Calculated properties

Formula & System & Theory & Remark & Result \\
\hline
bare m-HfO$_2$(001) surface & surface Hf atom (bonded to 5 O, and to F of the adsorbate; 1.4 Å below the adsorbate-free surface's top heavy atom) beside intact adsorbed CHF3, coverage 0.95 per nm² & HSE06 ΔSCF on r2SCAN+rVV10 geometries & its lab check passed, but had no case like this; the surface is metastable, as it has a lower form; a bond of the surface opens; less sure for a transition metal in a compound & binding energy offset of the hafnium 4f7/2 photoemission peak from the substrate's own peak 0.30 eV \\
amorphous Al2O3 with 7.2 OH per nm² & Hf atom (in C16H41HfN4; bonded to 4 N, and to O of the surface) of reacted Hf(NEt2)4 (turned into C16H41HfN4 (with H from the slab, on O)), coverage 0.45 per nm² & r2SCAN ΔSCF on r2SCAN+rVV10 geometries & not checked against measurements; one small patch, and a learned potential made the glass; the surface is metastable, as it has a lower form; other products may be lower; less sure for a transition metal in a compound & core-level Hf 4f7/2 binding-energy shift (relative to Hf bonded to 4 N in gaseous Hf(NEt2)4) -0.01 eV; initial-state part of the Hf 4f7/2 shift (relative to Hf bonded to 4 N in gaseous Hf(NEt2)4) 0.41 eV; final-state (screening) part of the Hf 4f7/2 shift (relative to Hf bonded to 4 N in gaseous Hf(NEt2)4) -0.42 eV \\
(0001)-oriented β-Si$_3$N$_4$ with 6.0 F per nm² and 6.0 NH per nm² & Hf atom (bonded to 4 Br, and to F of the surface) of intact adsorbed HfBr4, coverage 0.67 per nm² & HSE06 ΔSCF on r2SCAN+rVV10 geometries & not checked against measurements; less sure for a transition metal in a compound & Hf 4f7/2 binding energy shift relative to Hf bonded to 4 Br in gas-phase HfBr$_4$ -1.00 eV \\
hydroxyl-terminated hexagonal La$_2$O$_3$(0001) with a surface OH density of 10.0 nm⁻² & Hf atom (in C7H12HfNO; bonded to O, N and 5 C, and to 3 O of the surface) of the adsorbed product of the step O-Hf(C5H5)(NMe2)2* + H2O → O-Hf(C5H5)(NMe2)(OH)* + HNMe2 (earlier: HfCp(NMe2)3 binds at O-H and loses NMe2 as HNMe2), coverage 0.83 per nm² & PBEsol ΔSCF on r2SCAN+rVV10 geometries & not checked against measurements; one of several forms of this termination; the surface is metastable, as it has a lower form; the product may have lower forms; a little less sure, as it converged slowly; less sure for a transition metal in a compound & ΔBE(Hf 4f7/2) relative to Hf bonded to 3 N and 5 C in HfCp(NMe2)3(g) -0.75 eV \\